Calculated properties

MoP (molybdenum phosphide) (P-6m2), Si impurity, element-rich limits at μ_i = μ_i(pure element) or where a vacancy formation energy reaches zero, other compounds neglected by PBEsol on r²SCAN geometries (remark: not checked against measurements) → Mo-rich equilibrium activation enthalpy of interstitial diffusion, with its most stable site as the zero of energy 6.38 eV, P-rich equilibrium activation enthalpy of interstitial diffusion, with its most stable site as the zero of energy 4.86 eV